Computed values

W_6 cluster on 1L-WS2 (lowest form found, unreacted with the surface) was studied in HSE06+D3(BJ)//r2SCAN+rVV10 (remark: the same calculation in r2SCAN+rVV10 missed its lab check; the intact adatom is only metastable), where its binding energy per atom against isolated adatoms (positive if bound) equals 3.37 eV. Nb6 cluster adsorbed on clean alpha-Al2O3(0001) (lowest form found, unreacted with the surface) was studied in r2SCAN+rVV10 (remark: this method missed its lab check), where its binding energy per atom against isolated adatoms (positive if bound) equals 1.67 eV, its energy to detach one atom as an isolated adatom equals 1.86 eV, its energy per atom relative to the bulk metal equals 1.91 eV, its binding energy per atom against free atoms (positive if bound) equals 4.85 eV, its energy to split into adsorbed clusters of 4 and 2 atoms equals 2.73 eV and its energy to split into adsorbed clusters of 3 and 3 atoms equals 2.45 eV. Mn_6 on clean Si(100)-p(2×2) with buckled dimers (lowest form found, unreacted with the surface) was studied in HSE06+D3(BJ)//r2SCAN+rVV10 (remark: the same calculation in r2SCAN+rVV10 missed its lab check; an atom lies within the surface; the intact adatom is only metastable; the flat form isn't level), where its binding energy per atom against isolated adatoms (positive if bound) equals 0.53 eV. W_4 cluster on the clean GaN(10-10) surface (lowest form found, unreacted with the surface) was studied in HSE06+D3(BJ)//r2SCAN+rVV10 (remark: the same calculation in r2SCAN+rVV10 missed its lab check; the intact adatom is only metastable; rests on an intact structure that is metastable against reacting with the surface; the flat form isn't level), where its binding energy per atom against isolated adatoms (positive if bound) equals 1.35 eV. Fe_5 cluster on the clean RuAl(110) surface (lowest form found, unreacted with the surface) was studied in PBEsol (remark: the same calculation in r2SCAN+rVV10 missed its lab check; its magnetic state differs between methods), where its binding energy per atom against isolated adatoms (positive if bound) equals 0.23 eV, its energy to detach one atom as an isolated adatom equals 0.49 eV, its energy per atom relative to the bulk metal equals 0.68 eV, its binding energy per atom against free atoms (positive if bound) equals 4.98 eV and its energy to split into adsorbed clusters of 3 and 2 atoms equals 0.92 eV. a 4-atom Nb cluster on bare Ge(100), with buckled dimers (p(2×2)) (lowest form found, unreacted with the surface) was studied in r2SCAN+rVV10 (remark: this method missed its lab check; may include a change of the surface itself; an atom lies within the surface; the flat form isn't level), where its binding energy per atom against isolated adatoms (positive if bound) equals 0.31 eV and its energy to detach one atom as an isolated adatom equals 1.21 eV. Within r2SCAN+rVV10, Al_6/β-Si3N4(10-10), NH2 density 4.5 nm⁻², NH density 4.5 nm⁻² (lowest form found, unreacted with the surface) (remark: this method missed its lab check; may include a change of the surface itself) is found to have a binding energy per atom against isolated adatoms (positive if bound) of 1.25 eV and an energy to detach one atom as an isolated adatom of 1.80 eV. a 3-atom Zn cluster on monolayer MoSe2 (lowest form found, unreacted with the surface) was studied in r2SCAN+rVV10 (remark: this method missed its lab check), where its binding energy per atom against isolated adatoms (positive if bound) equals 0.27 eV, its energy to detach one atom as an isolated adatom equals 0.58 eV, its energy per atom relative to the bulk metal equals 1.22 eV and its binding energy per atom against free atoms (positive if bound) equals 0.47 eV. Cu_5 cluster on the clean GaAs(110) surface (lowest form found, unreacted with the surface) was studied in rev-vdW-DF2 (remark: the same calculation in r2SCAN+rVV10 missed its lab check; may include a change of the surface itself; an atom lies within the surface; the intact adatom is only metastable), where its binding energy per atom against isolated adatoms (positive if bound) equals 0.69 eV. Zn_5 cluster on the clean TiN(100) surface (lowest form found, unreacted with the surface) was studied in r2SCAN+rVV10 (remark: this method missed its lab check; a larger cell may hold a lower, longer shape), where its binding energy per atom against isolated adatoms (positive if bound) equals 0.56 eV, its energy to detach one atom as an isolated adatom equals 0.61 eV, its energy per atom relative to the bulk metal equals 0.71 eV, its binding energy per atom against free atoms (positive if bound) equals 0.97 eV and its energy to split into adsorbed clusters of 3 and 2 atoms equals 1.28 eV. Within r2SCAN+rVV10, a 5-atom Mg cluster on monolayer MoTe2 (lowest form found, unreacted with the surface) (remark: this method missed its lab check) is found to have a binding energy per atom against isolated adatoms (positive if bound) of 0.47 eV, an energy to detach one atom as an isolated adatom of 0.75 eV, an energy per atom relative to the bulk metal of 1.00 eV, a binding energy per atom against free atoms (positive if bound) of 0.82 eV and an energy to split into adsorbed clusters of 3 and 2 atoms of 0.85 eV. Within RPBE, a 2-atom Ru cluster on θ-TaN(0001), with a full layer of NH in the places of the next N (lowest form found, unreacted with the surface) (remark: the same calculation in r2SCAN+rVV10 missed its lab check; the intact adatom is only metastable; rests on an intact structure that is metastable against reacting with the surface; an idealized termination) is found to have a binding energy per atom against isolated adatoms (positive if bound) of 0.58 eV and an energy to detach one atom as an isolated adatom of 1.16 eV.